Computed values

[RPBE//r²SCAN+rVV10] amorphous SiO2 with a free OH density of 1.4 nm⁻², etch step (*O)Si(OH)3 + H2O(g) + H2O(g) → *OH + H2O(g) + Si(OH)4(g) (H2O breaking the last Si-O back bond, with a second H2O as the proton's relay; once the site has reacted with 2 H2O), at the Si that starts bonded to O at 1.62, O at 1.62, O at 1.63 and O at 1.64 Å, whose 1.64 Å bond breaks, 1.45 nm² cell (remark: not checked against measurements; one patch of a glass that a learned potential made; one site of one small amorphous model; the surface is metastable, as it has a lower form): combined adsorption energy E_ads of both molecules in the pre-reaction complex (negative if favourable) = -0.32 eV, reaction energy from separated reactants to separated products = 0.04 eV, reaction energy ΔE_r (free reactants to adsorbed products, desorption excluded) = -0.07 eV, energy cost of releasing both volatile products from the surface into the gas phase = 0.11 eV